Relaxed structures from a DFT study of atomic I adsorbed on Si-terminated NbSi2(10-12) precovered with 3.9 N(CH3)2 per nm²

They can include metastable forms and reference structures, such as a clean host or a free molecule. Learned potentials proposed many of the starting structures, and made any amorphous part.

A slab (C12H36IN6Nb27Si60), relaxed in rev-vdW-DF2 with the first 45 atoms held:
142
Lattice="14.3393 0 0 -4.658 10.7008 0 0 0 25" pbc="T T F"
Si 10.837 1.617 6
Si 6.56 2.243 6.037
Si -0.275 5.184 6
Si 9.787 5.81 6.037
Si 2.952 8.751 6
Si -1.325 9.377 6.037
Si 13.782 0.504 6.487
Si 2.67 4.071 6.487
Si 5.897 7.638 6.487
Nb 8.364 0.541 6.881
Si 4.105 1.081 6.863
Nb 11.592 4.108 6.881
Si 7.332 4.648 6.863
Nb 0.479 7.674 6.881
Si 10.559 8.215 6.863
Nb 0.284 2.986 7.313
Nb 3.511 6.553 7.313
Nb 6.738 10.12 7.313
Nb 1.702 0.082 7.744
Nb 4.929 3.648 7.744
Nb 8.156 7.215 7.744
Si 9.119 3.031 7.763
Si -1.993 6.598 7.763
Si 1.234 10.165 7.763
Si 12.238 1.901 8.138
Si 1.126 5.468 8.138
Si 4.353 9.035 8.138
Si 6.803 2.023 8.588
Si 2.526 2.649 8.626
Si 10.03 5.59 8.588
Si 5.753 6.216 8.626
Si -1.082 9.157 8.588
Si 8.981 9.783 8.626
Si 9.748 0.911 9.076
Si -1.364 4.478 9.076
Si 1.863 8.045 9.076
Nb 4.331 0.947 9.47
Si 0.071 1.487 9.451
Nb 7.558 4.514 9.47
Si 3.298 5.054 9.451
Nb 10.785 8.081 9.47
Si 6.525 8.621 9.451
Nb 10.589 3.393 9.901
Nb -0.523 6.96 9.901
Nb 2.704 10.526 9.901
Nb 12.008 0.51 10.308
Si 5.091 3.447 10.297
Nb 0.888 4.065 10.29
Si 8.315 6.989 10.322
Nb 4.122 7.635 10.289
Si -2.804 10.567 10.312
Si 8.224 2.282 10.708
Si 11.447 5.849 10.726
Si 0.347 9.418 10.703
Si 1.709 6.601 11.121
Si 12.824 3.074 11.189
Si 5.952 6.011 11.192
Si 9.127 9.553 11.247
Si 4.953 10.201 11.187
Si 2.697 2.477 11.313
Si 5.758 1.314 11.729
Si 8.957 4.911 11.741
Si -2.155 8.417 11.742
Nb 0.297 1.414 12.022
Nb 3.556 4.971 11.974
Nb 6.751 8.498 12.012
Si 10.404 1.881 12.187
Si -0.691 5.457 12.196
Si 2.519 9.024 12.17
Nb 6.575 3.791 12.346
Nb 3.361 0.213 12.355
Nb 9.789 7.342 12.432
Si 12.201 0.359 12.931
Nb 7.991 0.788 12.878
Si 1.129 3.902 12.917
Nb 11.213 4.38 12.907
Si 4.351 7.499 12.873
Nb 0.088 7.976 12.867
Si -3.653 9.901 13.052
Si 7.293 6.192 13.178
Si 4.205 2.739 13.259
Si 8.812 3.19 13.525
Si 1.997 6.376 13.509
Si -2.238 6.734 13.625
Si 0.942 10.361 13.58
Si 5.169 9.728 13.806
Si 13.09 2.728 13.864
N 6.75 0.256 14.888
N 9.837 3.818 14.889
N -1.107 7.563 14.851
N 3.857 2.968 14.961
H -1.956 9.508 15.047
H 2.598 1.295 15.147
H 5.033 4.71 15.12
H 8.964 5.731 15.124
I 9.39 8.546 15.098
H 10.583 1.859 15.158
H 6.196 2.282 15.195
H -0.236 5.665 15.245
H 2.691 8.924 15.159
H 0.2 0.67 15.332
H 5.102 7.167 15.272
N 5.672 9.19 15.426
N -0.874 2.46 15.567
C 2.867 2.214 15.69
C 4.269 4.156 15.685
C 9.358 4.916 15.737
C -1.478 8.738 15.662
H 11.439 0.228 15.817
C 6.432 1.388 15.775
C 10.184 2.68 15.762
H 1.942 2.813 15.813
C -0.485 6.592 15.775
C 2.507 9.83 15.753
H 3.409 4.839 15.864
C 5.38 7.911 16.035
C -0.229 1.29 16.127
H -0.559 9.171 16.095
H -1.737 4.273 16.179
H 0.443 7.022 16.188
H 9.287 2.321 16.301
H 10.192 5.312 16.343
H 3.428 10.102 16.289
H 5.578 1.147 16.438
H 7.311 1.597 16.408
H 8.557 4.567 16.418
C 6.252 10.132 16.36
H 10.926 2.983 16.507
H -2.162 8.451 16.48
H 1.716 9.61 16.497
C -1.102 3.471 16.577
H -1.176 6.365 16.608
H 6.269 7.529 16.574
H 13.398 0.671 16.706
H 3.231 1.942 16.702
H 4.687 3.878 16.674
H 0.581 1.577 16.821
H 4.543 7.97 16.765
H -0.146 3.918 16.923
H 6.992 9.619 17.001
H 5.502 10.605 17.031
H 12.745 3.038 17.47

A slab (C12H36IN6Nb27Si60), relaxed in rev-vdW-DF2 with the first 45 atoms held:
142
Lattice="14.3393 0 0 -4.658 10.7008 0 0 0 25" pbc="T T F"
Si 10.837 1.617 6
Si 6.56 2.243 6.037
Si -0.275 5.184 6
Si 9.787 5.81 6.037
Si 2.952 8.751 6
Si -1.325 9.377 6.037
Si 13.782 0.504 6.487
Si 2.67 4.071 6.487
Si 5.897 7.638 6.487
Nb 8.364 0.541 6.881
Si 4.105 1.081 6.863
Nb 11.592 4.108 6.881
Si 7.332 4.648 6.863
Nb 0.479 7.674 6.881
Si 10.559 8.215 6.863
Nb 0.284 2.986 7.313
Nb 3.511 6.553 7.313
Nb 6.738 10.12 7.313
Nb 1.702 0.082 7.744
Nb 4.929 3.648 7.744
Nb 8.156 7.215 7.744
Si 9.119 3.031 7.763
Si -1.993 6.598 7.763
Si 1.234 10.165 7.763
Si 12.238 1.901 8.138
Si 1.126 5.468 8.138
Si 4.353 9.035 8.138
Si 6.803 2.023 8.588
Si 2.526 2.649 8.626
Si 10.03 5.59 8.588
Si 5.753 6.216 8.626
Si -1.082 9.157 8.588
Si 8.981 9.783 8.626
Si 9.748 0.911 9.076
Si -1.364 4.478 9.076
Si 1.863 8.045 9.076
Nb 4.331 0.947 9.47
Si 0.071 1.487 9.451
Nb 7.558 4.514 9.47
Si 3.298 5.054 9.451
Nb 10.785 8.081 9.47
Si 6.525 8.621 9.451
Nb 10.589 3.393 9.901
Nb -0.523 6.96 9.901
Nb 2.704 10.526 9.901
Nb 11.999 0.496 10.298
Si 5.085 3.453 10.306
Nb 0.888 4.063 10.297
Si 8.318 7.015 10.312
Nb 4.121 7.633 10.297
Si -2.811 10.56 10.295
Si 8.228 2.291 10.712
Si 11.453 5.85 10.717
Si 0.34 9.42 10.706
Si 1.715 6.616 11.126
Si 12.847 3.058 11.192
Si 9.171 9.581 11.219
Si 4.945 10.183 11.173
Si 2.7 2.472 11.277
Si 5.945 6.038 11.309
Si 5.733 1.329 11.738
Si -2.159 8.467 11.711
Si 8.977 4.906 11.763
Nb 0.326 1.374 12.005
Nb 3.559 4.978 11.983
Nb 6.784 8.521 11.997
Si 10.44 1.842 12.174
Si -0.676 5.455 12.2
Si 2.522 9.01 12.181
Nb 3.32 0.215 12.344
Nb 6.573 3.78 12.347
Nb 9.818 7.365 12.362
Si 12.214 0.239 12.896
Nb 7.972 0.777 12.86
Si 1.112 3.827 12.935
Nb 11.244 4.359 12.879
Si 4.373 7.458 12.906
Nb 0.074 7.978 12.88
Si -3.733 9.801 13.145
Si 4.129 2.758 13.265
Si 7.479 6.269 13.299
Si 8.852 3.12 13.49
Si 1.847 6.238 13.5
Si 0.899 10.373 13.545
Si -2.282 6.753 13.558
Si 12.884 2.421 13.813
Si 5.107 9.738 13.794
N 6.69 0.273 14.855
N -1.204 7.498 14.853
N 3.673 2.774 14.964
H 3.289 0.714 15.113
H 6.143 2.31 15.102
N 7.477 6.25 15.052
H -2.217 9.353 15.076
H 6.239 4.569 15.245
H 4.02 4.838 15.199
H -0.308 5.605 15.195
H 8.615 8.021 15.161
H 2.554 8.932 15.193
H 8.597 10.588 15.279
N 13.296 1.992 15.475
H 5.135 7.391 15.541
N 5.411 9.469 15.511
C 3.058 1.654 15.641
I 10.198 3.954 15.62
C 6.474 1.46 15.702
H 1.957 1.76 15.674
C 3.553 3.999 15.732
C -1.718 8.595 15.692
H 10.646 0.78 15.786
C -0.619 6.49 15.762
C 8.3 7.186 15.808
C 2.325 9.844 15.761
C 13.648 0.667 15.948
H 2.487 4.265 15.903
C 6.823 5.253 15.879
H 0.403 0.517 16.033
H -1.159 3.981 16.119
H 7.426 1.725 16.194
H 9.21 6.693 16.199
C 5.133 8.247 16.23
H -0.879 9.072 16.228
H 0.266 6.914 16.266
H -2.446 8.212 16.433
H 1.451 9.643 16.411
H 3.176 10.104 16.398
C 5.705 10.598 16.376
H 5.719 1.252 16.483
C -0.777 3.016 16.466
H 7.549 4.648 16.451
H -1.361 6.191 16.527
H 6.137 5.727 16.606
H 3.427 1.565 16.682
H 0.309 3.125 16.67
H 4.036 3.887 16.723
H 7.745 7.596 16.668
H 4.151 8.266 16.749
H 9.505 0.185 17.02
H 13.212 0.503 16.951
H 5.895 8.075 17.009
H 6.542 10.347 17.053
H 13.064 2.773 17.424

A slab (C12H36IN6Nb27Si60), relaxed in rev-vdW-DF2 with the first 45 atoms held:
142
Lattice="14.3393 0 0 -4.658 10.7008 0 0 0 25" pbc="T T F"
Si 10.837 1.617 6
Si 6.56 2.243 6.037
Si -0.275 5.184 6
Si 9.787 5.81 6.037
Si 2.952 8.751 6
Si -1.325 9.377 6.037
Si 13.782 0.504 6.487
Si 2.67 4.071 6.487
Si 5.897 7.638 6.487
Nb 8.364 0.541 6.881
Si 4.105 1.081 6.863
Nb 11.592 4.108 6.881
Si 7.332 4.648 6.863
Nb 0.479 7.674 6.881
Si 10.559 8.215 6.863
Nb 0.284 2.986 7.313
Nb 3.511 6.553 7.313
Nb 6.738 10.12 7.313
Nb 1.702 0.082 7.744
Nb 4.929 3.648 7.744
Nb 8.156 7.215 7.744
Si 9.119 3.031 7.763
Si -1.993 6.598 7.763
Si 1.234 10.165 7.763
Si 12.238 1.901 8.138
Si 1.126 5.468 8.138
Si 4.353 9.035 8.138
Si 6.803 2.023 8.588
Si 2.526 2.649 8.626
Si 10.03 5.59 8.588
Si 5.753 6.216 8.626
Si -1.082 9.157 8.588
Si 8.981 9.783 8.626
Si 9.748 0.911 9.076
Si -1.364 4.478 9.076
Si 1.863 8.045 9.076
Nb 4.331 0.947 9.47
Si 0.071 1.487 9.451
Nb 7.558 4.514 9.47
Si 3.298 5.054 9.451
Nb 10.785 8.081 9.47
Si 6.525 8.621 9.451
Nb 10.589 3.393 9.901
Nb -0.523 6.96 9.901
Nb 2.704 10.526 9.901
Nb 12.007 0.506 10.292
Si 5.082 3.439 10.322
Nb 0.897 4.077 10.296
Si 8.307 6.987 10.309
Nb 4.12 7.64 10.291
Si -2.8 10.55 10.322
Si 8.223 2.279 10.726
Si 11.449 5.849 10.723
Si 0.333 9.423 10.71
Si 2.677 2.426 11.245
Si 12.836 3.082 11.196
Si 5.932 6.007 11.212
Si 1.711 6.63 11.185
Si 9.149 9.56 11.198
Si 4.949 10.199 11.187
Si 8.961 4.889 11.734
Si -2.163 8.457 11.732
Si 5.749 1.298 11.762
Nb 0.284 1.372 12.008
Nb 3.523 4.972 11.992
Nb 6.759 8.51 12.018
Si 10.404 1.897 12.197
Si -0.714 5.45 12.194
Si 2.518 9.018 12.157
Nb 3.327 0.216 12.424
Nb 6.585 3.786 12.395
Nb 9.785 7.352 12.385
Si 12.249 0.399 12.87
Nb 8.017 0.791 12.905
Si 1.135 3.959 12.912
Nb 11.213 4.375 12.896
Si 4.383 7.574 12.884
Nb 0.093 7.961 12.868
Si 4.223 2.784 13.076
Si -3.793 9.774 13.136
Si 7.337 6.22 13.154
Si 8.823 3.213 13.588
Si -2.28 6.748 13.589
Si 0.974 10.308 13.557
Si 2.275 6.579 13.824
Si 13.125 2.695 13.854
Si 5.469 10.111 13.895
N 6.709 0.241 14.893
N 9.89 3.958 14.88
N -1.189 7.52 14.851
H 7.732 8.624 14.939
H 9.095 5.93 14.994
I 2.987 1.532 15.106
H -2.249 9.346 15.056
H 13.652 0.083 15.167
H 6.071 2.257 15.154
H -0.241 5.668 15.194
H 2.776 8.962 15.204
H 10.677 2.031 15.331
N 2.842 6.1 15.441
N -0.874 2.161 15.508
H 4.504 7.404 15.47
N 6.028 9.724 15.529
H 1.52 4.472 15.616
C 6.426 1.408 15.75
C 9.444 5.128 15.656
C -1.719 8.614 15.675
C 10.322 2.932 15.848
C -0.564 6.549 15.76
C 7.07 8.749 15.809
C 2.362 9.796 15.782
C 13.723 0.818 15.98
C 4.057 6.593 16.061
H 6.661 7.748 16.053
C 2.241 5.039 16.221
H 10.295 5.516 16.244
H 4.81 5.784 16.165
H 0.317 7.009 16.237
H -0.89 9.131 16.187
H 7.361 1.714 16.252
H -1.053 4.108 16.282
H 8.624 4.854 16.349
H 1.448 9.45 16.3
H 0.395 0.731 16.427
H -2.421 8.223 16.437
H 9.423 0.391 16.499
H 5.674 1.162 16.519
H 9.482 2.664 16.517
H 11.136 3.333 16.466
H -1.277 6.24 16.55
H 3.085 10.103 16.543
C -0.749 3.105 16.601
H 3.019 4.327 16.557
H 7.683 9.08 16.667
C 5.492 10.309 16.741
H 12.991 0.544 16.764
H 0.292 3.151 16.977
H 1.722 5.415 17.127
H 3.851 6.995 17.075
H 10.959 0.073 17.338
H 5.004 9.554 17.391
H 12.954 2.805 17.458

A slab (C12H36IN6Nb27Si60), relaxed in rev-vdW-DF2 with the first 45 atoms held:
142
Lattice="14.3393 0 0 -4.658 10.7008 0 0 0 25" pbc="T T F"
Si 10.837 1.617 6
Si 6.56 2.243 6.037
Si -0.275 5.184 6
Si 9.787 5.81 6.037
Si 2.952 8.751 6
Si -1.325 9.377 6.037
Si 13.782 0.504 6.487
Si 2.67 4.071 6.487
Si 5.897 7.638 6.487
Nb 8.364 0.541 6.881
Si 4.105 1.081 6.863
Nb 11.592 4.108 6.881
Si 7.332 4.648 6.863
Nb 0.479 7.674 6.881
Si 10.559 8.215 6.863
Nb 0.284 2.986 7.313
Nb 3.511 6.553 7.313
Nb 6.738 10.12 7.313
Nb 1.702 0.082 7.744
Nb 4.929 3.648 7.744
Nb 8.156 7.215 7.744
Si 9.119 3.031 7.763
Si -1.993 6.598 7.763
Si 1.234 10.165 7.763
Si 12.238 1.901 8.138
Si 1.126 5.468 8.138
Si 4.353 9.035 8.138
Si 6.803 2.023 8.588
Si 2.526 2.649 8.626
Si 10.03 5.59 8.588
Si 5.753 6.216 8.626
Si -1.082 9.157 8.588
Si 8.981 9.783 8.626
Si 9.748 0.911 9.076
Si -1.364 4.478 9.076
Si 1.863 8.045 9.076
Nb 4.331 0.947 9.47
Si 0.071 1.487 9.451
Nb 7.558 4.514 9.47
Si 3.298 5.054 9.451
Nb 10.785 8.081 9.47
Si 6.525 8.621 9.451
Nb 10.589 3.393 9.901
Nb -0.523 6.96 9.901
Nb 2.704 10.526 9.901
Nb 12.008 0.511 10.329
Si 5.082 3.445 10.296
Nb 0.888 4.066 10.293
Si 8.321 6.994 10.323
Nb 4.118 7.636 10.291
Si -2.807 10.56 10.302
Si 8.217 2.279 10.704
Si 11.459 5.839 10.718
Si 0.348 9.415 10.705
Si 1.702 6.604 11.13
Si 12.823 3.072 11.195
Si 5.939 6.007 11.181
Si 9.164 9.564 11.183
Si 4.96 10.18 11.19
Si 2.694 2.483 11.312
Si 5.752 1.312 11.719
Si 8.968 4.896 11.725
Si -2.137 8.408 11.699
Nb 0.299 1.412 12.017
Nb 3.548 4.979 11.977
Nb 6.8 8.505 12.105
Si 10.361 1.908 12.159
Si -0.698 5.464 12.212
Si 2.514 9.03 12.19
Nb 3.356 0.218 12.34
Nb 6.569 3.773 12.339
Nb 9.789 7.353 12.409
Nb 7.98 0.793 12.879
Si 1.124 3.907 12.921
Nb 11.213 4.379 12.902
Si 4.356 7.512 12.879
Nb 0.067 7.993 12.884
Si 12.14 0.472 12.965
Si -3.628 9.887 12.995
Si 7.283 6.117 13.153
Si 4.199 2.743 13.258
Si 8.806 3.202 13.537
Si 1.983 6.395 13.519
Si -2.284 6.744 13.615
Si 0.916 10.378 13.581
Si 13.082 2.696 13.882
Si 5.164 9.811 13.855
I 8.581 8.563 14.718
N 6.715 0.281 14.889
N 9.848 3.861 14.881
N -1.199 7.591 14.854
N 3.82 2.938 14.959
H -2.245 9.441 14.997
H 2.615 1.221 15.112
H 10.602 1.912 15.144
H 9.031 5.801 15.121
H 6.207 2.324 15.176
H 4.948 4.707 15.153
H 2.613 8.941 15.186
H 0.101 0.536 15.318
H -0.22 5.756 15.285
H 5.051 7.231 15.271
N 5.491 9.28 15.525
N -0.844 2.4 15.572
C -1.746 8.709 15.646
C 2.837 2.149 15.661
C 4.187 4.13 15.699
C 9.389 4.967 15.73
C 6.424 1.431 15.764
H 1.887 2.712 15.761
C 10.222 2.737 15.756
C -0.552 6.663 15.804
C 2.405 9.846 15.772
H 3.307 4.79 15.866
H 11.113 0.367 16.074
C -0.28 1.181 16.12
C 5.232 7.965 16.072
H -1.584 4.261 16.189
H -0.923 9.226 16.168
H 9.345 2.383 16.331
H 10.23 5.328 16.349
H 0.328 7.153 16.254
H 5.568 1.215 16.432
H 7.311 1.626 16.391
H 8.57 4.639 16.4
H -2.472 8.339 16.395
H 3.295 10.103 16.363
H 10.994 3.05 16.468
H 1.566 9.635 16.464
C 5.98 10.196 16.536
C -0.984 3.43 16.58
H -1.258 6.388 16.61
H 13.307 0.609 16.698
H 3.186 1.887 16.681
H 4.593 3.855 16.694
H 6.099 7.611 16.663
H 4.345 7.957 16.74
H 0.554 1.405 16.81
H 0.002 3.83 16.898
H 6.745 9.694 17.159
H 5.185 10.553 17.227
H 12.859 3.035 17.489

A slab (C12H36IN6Nb27Si60), relaxed in rev-vdW-DF2 with the first 45 atoms held:
142
Lattice="14.3393 0 0 -4.658 10.7008 0 0 0 25" pbc="T T F"
Si 10.837 1.617 6
Si 6.56 2.243 6.037
Si -0.275 5.184 6
Si 9.787 5.81 6.037
Si 2.952 8.751 6
Si -1.325 9.377 6.037
Si 13.782 0.504 6.487
Si 2.67 4.071 6.487
Si 5.897 7.638 6.487
Nb 8.364 0.541 6.881
Si 4.105 1.081 6.863
Nb 11.592 4.108 6.881
Si 7.332 4.648 6.863
Nb 0.479 7.674 6.881
Si 10.559 8.215 6.863
Nb 0.284 2.986 7.313
Nb 3.511 6.553 7.313
Nb 6.738 10.12 7.313
Nb 1.702 0.082 7.744
Nb 4.929 3.648 7.744
Nb 8.156 7.215 7.744
Si 9.119 3.031 7.763
Si -1.993 6.598 7.763
Si 1.234 10.165 7.763
Si 12.238 1.901 8.138
Si 1.126 5.468 8.138
Si 4.353 9.035 8.138
Si 6.803 2.023 8.588
Si 2.526 2.649 8.626
Si 10.03 5.59 8.588
Si 5.753 6.216 8.626
Si -1.082 9.157 8.588
Si 8.981 9.783 8.626
Si 9.748 0.911 9.076
Si -1.364 4.478 9.076
Si 1.863 8.045 9.076
Nb 4.331 0.947 9.47
Si 0.071 1.487 9.451
Nb 7.558 4.514 9.47
Si 3.298 5.054 9.451
Nb 10.785 8.081 9.47
Si 6.525 8.621 9.451
Nb 10.589 3.393 9.901
Nb -0.523 6.96 9.901
Nb 2.704 10.526 9.901
Nb 12.004 0.499 10.293
Si 5.078 3.425 10.311
Nb 0.901 4.065 10.307
Si 8.318 7.011 10.297
Nb 4.122 7.633 10.306
Si -2.794 10.572 10.324
Si 8.234 2.287 10.716
Si 11.45 5.855 10.705
Si 0.316 9.441 10.713
Si 4.964 10.233 11.137
Si 12.838 3.08 11.194
Si 1.718 6.619 11.18
Si 9.19 9.592 11.192
Si 2.693 2.417 11.293
Si 5.945 6.021 11.28
Si 8.97 4.914 11.724
Si -2.133 8.493 11.706
Si 5.684 1.32 11.755
Nb 0.287 1.385 12.013
Nb 3.527 4.947 12.032
Nb 6.797 8.534 11.981
Si 2.615 8.957 12.134
Si 10.472 1.871 12.211
Si -0.701 5.448 12.182
Nb 9.806 7.383 12.344
Nb 3.371 0.196 12.438
Nb 6.554 3.767 12.372
Si 12.256 0.262 12.876
Nb 7.954 0.819 12.882
Si 1.083 3.905 12.919
Nb 11.216 4.405 12.868
Si 4.357 7.292 12.932
Nb 0.119 7.935 12.895
Si 4.186 2.74 13.194
Si -3.779 9.787 13.164
Si 7.434 6.299 13.269
Si 4.944 9.542 13.445
Si 8.823 3.193 13.473
Si -2.307 6.807 13.497
Si 1.081 10.243 13.47
Si 12.885 2.496 13.828
Si 1.898 6.235 13.856
N 3.679 1.602 14.559
H 1.564 1.9 14.62
N -1.252 7.438 14.842
N 4.353 10.494 14.856
H 10.638 1.153 15.05
N 7.152 6.391 14.989
H -1.929 9.435 14.978
H 6.089 4.578 15.143
H 5.733 1.555 15.165
H -0.558 5.473 15.234
H 8.126 8.249 15.161
H 2.85 9.044 15.184
H 8.909 10.652 15.173
C 2.389 1.604 15.276
H 3.209 4.122 15.311
N 13.19 2.01 15.503
C 4.727 1.473 15.598
I 9.97 4.33 15.588
N 2.286 5.984 15.56
C -1.67 8.601 15.639
H 2.184 0.59 15.654
C 9.925 0.604 15.674
C 6.402 5.431 15.767
C -0.977 6.329 15.776
C 7.547 7.546 15.776
C 3.471 9.74 15.759
C 13.49 0.678 15.995
H 4.643 0.5 16.11
H 2.421 2.28 16.146
C 2.863 4.783 16.115
H -1.457 3.951 16.235
H 5.489 5.902 16.179
H 1.52 7.836 16.211
H 6.656 8.079 16.173
H 9.34 1.328 16.262
H 4.604 2.277 16.349
H -1.911 6.023 16.282
H -2.546 8.356 16.271
H -0.834 8.914 16.29
H 2.814 10.434 16.31
H 5.83 10.656 16.371
H -0.27 6.654 16.545
H 4.076 9.17 16.489
H 0.108 0.664 16.552
C -1.107 2.978 16.582
H 7.001 5.043 16.616
C 2.068 6.967 16.6
H 8.169 7.235 16.638
H 12.703 0.329 16.691
H 2.121 4.245 16.74
H 3.727 5.016 16.766
H -0.076 3.091 16.981
H 3.031 7.311 17.025
H 12.583 2.663 17.422
H 1.492 6.534 17.442

A slab (C12H36N6Nb27Si60), relaxed in rev-vdW-DF2 with the first 45 atoms held:
141
Lattice="14.3393 0 0 -4.658 10.7008 0 0 0 25" pbc="T T F"
Si 10.837 1.617 6
Si 6.56 2.243 6.037
Si -0.275 5.184 6
Si 9.787 5.81 6.037
Si 2.952 8.751 6
Si -1.325 9.377 6.037
Si 13.782 0.504 6.487
Si 2.67 4.071 6.487
Si 5.897 7.638 6.487
Nb 8.364 0.541 6.881
Si 4.105 1.081 6.863
Nb 11.592 4.108 6.881
Si 7.332 4.648 6.863
Nb 0.479 7.674 6.881
Si 10.559 8.215 6.863
Nb 0.284 2.986 7.313
Nb 3.511 6.553 7.313
Nb 6.738 10.12 7.313
Nb 1.702 0.082 7.744
Nb 4.929 3.648 7.744
Nb 8.156 7.215 7.744
Si 9.119 3.031 7.763
Si -1.993 6.598 7.763
Si 1.234 10.165 7.763
Si 12.238 1.901 8.138
Si 1.126 5.468 8.138
Si 4.353 9.035 8.138
Si 6.803 2.023 8.588
Si 2.526 2.649 8.626
Si 10.03 5.59 8.588
Si 5.753 6.216 8.626
Si -1.082 9.157 8.588
Si 8.981 9.783 8.626
Si 9.748 0.911 9.076
Si -1.364 4.478 9.076
Si 1.863 8.045 9.076
Nb 4.331 0.947 9.47
Si 0.071 1.487 9.451
Nb 7.558 4.514 9.47
Si 3.298 5.054 9.451
Nb 10.785 8.081 9.47
Si 6.525 8.621 9.451
Nb 10.589 3.393 9.901
Nb -0.523 6.96 9.901
Nb 2.704 10.526 9.901
Nb 12.002 0.504 10.307
Si 5.091 3.447 10.306
Nb 0.889 4.062 10.298
Si 8.311 6.991 10.312
Nb 4.118 7.635 10.291
Si -2.811 10.556 10.302
Si 8.223 2.284 10.722
Si 11.441 5.852 10.732
Si 0.342 9.42 10.711
Si 1.706 6.609 11.13
Si 12.837 3.061 11.204
Si 5.957 6.018 11.21
Si 9.16 9.578 11.231
Si 4.947 10.193 11.196
Si 2.701 2.474 11.302
Si 5.753 1.323 11.748
Si 8.962 4.907 11.739
Si -2.172 8.452 11.722
Nb 0.321 1.381 12.011
Nb 3.557 4.98 11.977
Nb 6.773 8.506 12.01
Si 10.394 1.882 12.198
Si -0.703 5.456 12.203
Si 2.51 9.026 12.176
Nb 3.33 0.214 12.354
Nb 6.574 3.799 12.365
Nb 9.787 7.362 12.397
Si 12.196 0.286 12.91
Nb 7.994 0.786 12.897
Si 1.112 3.854 12.934
Nb 11.215 4.367 12.901
Si 4.342 7.465 12.873
Nb 0.069 7.977 12.881
Si -3.727 9.805 13.146
Si 7.34 6.223 13.176
Si 4.18 2.751 13.262
Si 1.903 6.286 13.512
Si 8.804 3.224 13.56
Si -2.292 6.753 13.604
Si 0.918 10.364 13.586
Si 12.941 2.5 13.83
Si 5.113 9.658 13.82
N 6.737 0.248 14.892
N 9.852 3.946 14.881
N -1.178 7.538 14.859
N 3.814 2.857 14.973
H 9.129 5.945 15.015
H 2.843 0.998 15.106
H -2.152 9.418 15.055
H 6.194 2.28 15.201
H 4.747 4.73 15.186
H -0.275 5.654 15.228
H 5.163 7.088 15.236
H 2.631 8.902 15.17
H 13.552 0 15.292
H 10.509 1.98 15.286
N 5.59 9.142 15.448
N 13.38 2.094 15.495
C 2.991 1.916 15.696
C 4.074 4.061 15.741
C 9.426 5.115 15.667
C -1.667 8.659 15.681
C 6.474 1.396 15.778
C 10.22 2.882 15.834
C -0.577 6.551 15.779
C 2.451 9.81 15.762
H 11.09 0.306 15.924
H 1.992 2.345 15.902
C 13.835 0.805 15.984
H 3.136 4.617 15.957
C 5.424 7.822 16.014
H 0.593 0.762 16.12
H -1.305 4.056 16.132
H -0.815 9.13 16.202
H 7.394 1.619 16.345
H 8.575 4.859 16.328
H 10.272 5.456 16.29
H 0.315 6.989 16.258
H 3.363 10.059 16.323
H -2.397 8.304 16.434
C 6.099 10.087 16.419
H 5.671 1.159 16.502
H 9.365 2.641 16.494
C -0.782 3.152 16.468
H 11.06 3.209 16.462
H 6.361 7.484 16.499
H 1.635 9.604 16.483
H 0.286 3.416 16.622
H -1.303 6.27 16.567
H 3.449 1.642 16.669
H 4.545 3.806 16.711
H 4.62 7.799 16.781
H 6.97 9.655 16.945
H 13.371 0.592 16.966
H 5.349 10.357 17.195
H -1.191 2.853 17.453
